## MgAg2SiTe4 (I-42m), (100) surface, 9.4 Å film
PBEsol results
remark: doubtful: the cells may differ in a second way, such as a distortion that only some of them made, so their differences needn't come from the stated change
conduction band minimum below the vacuum level: 4.65 eV

## ZnBaSe₂ (#62), (001) face, 15.2 Å slab
PBEsol results
conduction band minimum below the vacuum level: 3.42 eV

## SnGeO4 (C2/m), (001) surface, 7.4 Å film
HSE06 results
conduction band minimum below the vacuum level: 5.22 eV

## PtS₂Cl₂ (#12), 2D slab, 2L
TASK results
conduction band minimum below the vacuum level: 6.26 eV

## cadmium germanium nitride (#33), (010) face, 10.3 Å slab
HSEsol+SOC results
conduction band minimum below the vacuum level: 4.30 eV

## Ga4TeSeS2 (Pm), sheet, 2 layers
mTASK results
remark: doubtful
conduction band minimum below the vacuum level: 2.72 eV

## Ge₂BiSb₃Te₈ (#6), 2D slab, 2L
r2SCAN+rVV10 results
remark: doubtful
conduction band minimum below the vacuum level: 5.23 eV

## ordered Mg₀.₂Zn₀.₈Se₀.₈Te₀.₂ (#44), (010) face, 8.2 Å slab
HSE12 results
conduction band minimum below the vacuum level: 3.29 eV